We ran DFT (PBEsol) on LaNiZnSi in R3m and found that its frequency of the lowest Γ-point optical mode (negative values denote imaginary frequencies) is 117.0 cm-1, its ρ_ab (phonon-limited, 300 K) is 36.08 micro-ohm cm, its c-axis resistivity due to electron-phonon scattering at 300 K is 88.22 micro-ohm cm, its electron-phonon interaction constant lambda is 0.704 and its electron mean free path λ (300 K) is 4.189 nm. Measurements on Ga2O3 (α, corundum, R-3c) find a density of 6.4666 g/cm³. We ran DFT (r2SCAN) on gallia in P63/mmc and found that its crystallographic density D_x is 6.110 g/cc, its ⟨d_NN⟩ is 1.942 angstrom, its a-axis length is 3.144 angstrom, its c-axis length is 11.90 angstrom and its smallest separation between any gallium atom and another atom is 1.815 angstrom. When Zn2RuGa3 in R-3m is calculated with DFT (PBEsol), the basal-plane ρλ is 18.66 10⁻¹⁶ Ω m², the ρλ along the c-axis is 20.72 10⁻¹⁶ Ω m², the ν_VRH is 0.298, the polycrystalline longitudinal sound velocity is 4.721 km/s, the transverse sound velocity v_t of the polycrystalline aggregate is 2.531 km/s and the Debye temperature from elastic wave velocities is 338.1 K. We ran hybrid DFT (HSE06) on Li2SiSSe2 in Cmc21 and found that its crystallographic density D_x is 2.950 g/cc, its ⟨d_NN⟩ is 2.312 angstrom, its a-axis length is 12.32 angstrom, its b lattice parameter is 7.030 angstrom, its c-axis length is 6.029 angstrom and its mean Si-site bond distance (CN = 4) is 2.212 angstrom. We ran DFT (r2SCAN) on Cd5PbSSe5 in R3 (on the lattice of Cd5HgSSe5) (remark: doubtful: a control may not isolate what it is meant to, or may not be quite as described; without LO-TO splitting) and found that its top zone-centre optical mode is 271 cm-1. When MgInP in P3m1 is calculated with PBEsol+D3, the electronic DOS in a window of about ±0.2 eV centered on the Fermi energy is 0.165 states/eV per atom and the average Fermi velocity is 7.234 10⁵ m/s. We ran hybrid DFT (HSE06) on Cs3RbTe2 in P-4m2 (+0.75% biaxial strain in the (001) plane) and found that its calculated band gap is 2.50 eV. We ran DFT (LDA) on PbSi5C6 in P-4m2 and found that its m_e* is 0.34 mₑ.